Simulation summary

1. conversion of MoO((CH3)3CN) adsorbed on Mo(111) into surface-bound Mo((CH3)3CN) and one oxygen adatom: RPBE//rev-vdW-DF2 (remark: this method puts whole depositions too far uphill) energy change of the surface reaction, each species adsorbed on its own 0.73 eV
2. Al2O3 in the amorphous state, reaction Al-O + HF → Al-F + H-O of one molecule with one Al-O bond, for one 1.85 Å Al–O bond chosen for its low-energy transition state, attacked Al coordinated by 5 O, leaving O by 3 Al, Al–O–Al angles 92° and 145° to that bond: r²SCAN on r²SCAN+rVV10 geometries (remark: the same calculation in r2SCAN+rVV10 missed its lab check on reaction energies; a learned potential made the glass; the search is unsure in glasses with a metal; the attacked bond doesn't fully break) reaction energy relative to the gas-phase molecule and the pristine glass (negative = exothermic) -0.48 eV
3. the reaction Ru(dmpd)2* + O* → Ru(CH3C(CH2)CHC(CH2)CH2)(dmpd)* + OH* on Ru(10-15), dmpd: 2,4-dimethylpentadienyl: rev-vdW-DF2 (remark: this method puts whole depositions too far uphill) energy change of the surface reaction, each species adsorbed on its own -1.11 eV
4. W(110) (clean surface), reaction [S]* + Mo(CO)6 → [S]Mo(CO)5* + CO at a full inhibitor layer of benzenethiol (bound by PhSH → C6H5* + S* + ½ H2; 2.0 per nm²), in-plane cell area 1.48 nm²: rev-vdW-DF2//r²SCAN+rVV10 (remark: not checked against measurements) reaction energy from the separated reactants to the adsorbed products -1.20 eV, reaction energy from the separated reactants to the separated products 0.45 eV
5. amorphous SiO2 with 4.1 OH per nm², reaction Mo(CO)6 → Mo(CO)5* + CO at a full inhibitor layer of 2,2,6,6-tetramethyl-3,5-heptanedione (enol) (bound by Hthd + OH* → C11H19O2* + H2O; 1.4 per nm²), less one molecule per cell,, 1.45 nm² cell: rev-vdW-DF2//r²SCAN+rVV10 (remark: not checked against measurements; one patch of a glass that a learned potential made; the slab has a lower form) reaction energy from the separated reactants to the adsorbed products 0.13 eV, reaction energy from the separated reactants to the separated products 0.39 eV
6. otherwise clean Si(001)-2×1, reaction H* + H* → H2(g) (recombinative desorption) at facing atoms of two dimer rows (Si-H and Si-H), 2.36 nm² cell: HSE06-D3(BJ)//r²SCAN+rVV10 (remark: not checked against measurements; a bare dimer is flat rather than buckled in some state; a state with two lone dangling bonds may have a lower, spin-polarized form; its electronic state is in doubt) reaction energy to the adsorbed products, before desorption 2.05 eV
7. reaction Si2H6* → 2 SiH3* on Sc/Si-terminated ScSi(010) (axes c < a < b): optB88-vdW//rev-vdW-DF2 (remark: not checked against measurements) energy change of the surface reaction, each species adsorbed on its own -0.27 eV
8. the reaction HCOOH* → HCO* + OH* on Rh(111) precovered with 6.0 CO per nm², 1.01 nm² cell: rev-vdW-DF2 (remark: not checked against measurements) energy change of the surface reaction, each species adsorbed on its own 0.16 eV
9. reaction Ti(cyclo[CCHCHCHCHCH])* → Ti* + cyclo[CCHCHCHCHCH]* on Si-terminated C49-TiSi2(021) (axes a < c < b): r²SCAN+rVV10//rev-vdW-DF2 (remark: this method puts whole depositions too far uphill) energy change of the surface reaction, each species adsorbed on its own 0.95 eV